With r2SCAN, we obtain for rhombohedral Sc4Ru2PdIn (R-3m, rhombohedral) an optical reflectivity R at 450 nm of 41 %, an optical reflectivity R at 550 nm of 44 %, an optical reflectivity R at 633 nm of 43 % and an optical reflectivity R at 650 nm of 43 %.
Calculations on trigonal AgAuF (P3m1, trigonal) with r2SCAN yield an optical reflectivity R at 450 nm of 31 %, an optical reflectivity R at 550 nm of 33 %, an optical reflectivity R at 633 nm of 33 % and an optical reflectivity R at 650 nm of 32 %.
With r2SCAN, we obtain for cubic Au6InO8Cl (Fm-3m, cubic) an optical reflectivity R at 450 nm of 29 %, an optical reflectivity R at 550 nm of 17 %, an optical reflectivity R at 633 nm of 13 % and an optical reflectivity R at 650 nm of 14 %.
With r2SCAN, we obtain for hexagonal La2Pd3Al (P63/mmc, hexagonal) an optical reflectivity R at 450 nm of 48 %, an optical reflectivity R at 550 nm of 58 %, an optical reflectivity R at 633 nm of 61 % and an optical reflectivity R at 650 nm of 62 %.